GGA-PBEsol predicts that NaRhO2 (space group #160) has an enthalpy of formation of -1.17 eV per atom. r²SCAN+SOC predicts that BaMg4Ga2Si (space group #123) has a DOS within ~0.2 eV of EF of 0.326 states/eV per atom. HSE06 gives V5Zn (space group #65) an enthalpy of formation of -0.02 eV per atom. PET-MAD-S 1.6+D3(BJ) (machine-learned potential) predicts that InGaAlAs3 (space group P3m1) (+1.5% uniaxial strain along [0001]) has an elastic strain energy of 1.910 meV atom⁻¹ and a tension-positive uniaxial stress of 1.715 GPa. r²SCAN predicts that GdNiAs (space group #194) (keeping the LaNiAs lattice) (remark: without LO-TO splitting) has a top zone-centre optical mode of 216 cm-1. r²SCAN predicts that Li2YScSeS3 (space group #6) has a mean Se–neighbor distance (6 nearest neighbors) of 2.755 Å and a mean S–neighbor distance (6 nearest neighbors) of 2.696 Å. HISS gives ScLaPt2Al2 (space group #164) a DOS within ~0.2 eV of EF of 0.474 states/eV per atom. PET-OMat-S (machine-learned potential) predicts that MnCo2Sn3 (space group #65) has an isotropic shear modulus μ (Hill approximation) of 55.26 GPa, a modulus of elasticity (Hill average) of 139.1 GPa, a Hill-averaged Poisson ratio of 0.259, a speed of sound (longitudinal, polycrystalline) of 4.576 km/s, an aggregate shear-wave velocity VS of 2.611 km/s and a Debye temperature from elastic constants of 329.3 K. HSE06 predicts that Hf2NiSn3 (space group #166) has a mean atomic volume of 19.8 Å3/atom. TPSSh predicts that MgTiRhAl (space group #216) has a theoretical direct gap Eg,dir of 1.804 eV. optB88-vdW predicts that ordered Zn0.5Cd0.5Cl2 (space group #17) has an enthalpy of formation of -1.31 eV per atom. PET-MAD-S 1.6 (machine-learned potential) predicts that ZnCuAl (space group #40) (remark: doubtful: it relaxed to a cell whose proportions differ from the given one's by over 8%; without LO-TO splitting) has a top zone-centre optical mode of 324 cm-1. PET-MAD-S 1.6 (machine-learned potential) gives Sc2HfAu2 (space group #164) a mean atomic volume of 21.9 Å3/atom. GGA-PBEsol predicts that Li2CaZnSb2 (space group #115) has an average electron effective mass of 0.11 m_0. MGGAC predicts that ordered Cd0.4Zn0.6Se0.4Te0.6 (space group #160) has a hole conductivity effective mass (directional harmonic mean) of 0.403 m_0. r²SCAN predicts that GaAlO3 (space group #161) has an enthalpy of formation of -2.73 eV per atom. SCAN+rVV10 gives MgZn2S2Se (space group Imm2) (on the lattice of CdZn2S2Se) a theoretical direct gap Eg,dir of 2.484 eV. mBEEF gives TiFeNiAl (space group #216) ((001) biaxial strain, ε = +3%) a mean atomic volume of 12.7 Å3/atom. r²SCAN+D3(BJ) predicts that VSe2 (space group R3m) (at 1 GPa) has a mean atomic volume of 19.8 Å3/atom. GGA-PBEsol predicts that RbFeO6Cl (space group #149) (remark: doubtful: the gap is so narrow that the bands may be inverted) has a hole conductivity effective mass (directional harmonic mean) of 1.083 m_0. r²SCAN predicts that RbCdP (space group P63/mmc) (remark: without LO-TO splitting) has a top zone-centre optical mode of 269 cm-1. GGA-PBEsol gives MoSe3 (space group #74) a DOS within ~0.2 eV of EF of 0.654 states/eV per atom. HSE06 predicts that HfZrAg (space group #129) has an enthalpy of formation of -0.02 eV per atom. GGA-PBEsol predicts that monoclinic Cu2SiS3 (+3% biaxial strain parallel to (001), zero out-of-plane strain) has an elastic strain energy of 19.99 meV atom⁻¹ and an average of the two in-plane principal stresses (tension taken as positive) of 5.830 GPa.